Crystal  System  Functional  Remark  Result
surface-bound CH3C on the (10-11) facet of ruthenium  supercell area of 0.93 nm²  rev-vdW-DF2  -  work function (1.1 per nm²) 4.84 eV; mean Bader charge per adsorbate (1.1 per nm²) -0.51 e; work function (3.2 per nm²) 4.31 eV; mean Bader charge per adsorbate (3.2 per nm²) -0.54 e; work function (4.3 per nm²) 4.12 eV; mean Bader charge per adsorbate (4.3 per nm²) -0.53 e
surface-bound NH on the (211) facet of iridium  supercell area of 1.09 nm²  rev-vdW-DF2  at best metastable in rev-vdW-DF2  work function (12.8 per nm²) 3.66 eV; mean Bader charge per adsorbate (12.8 per nm²) -0.54 e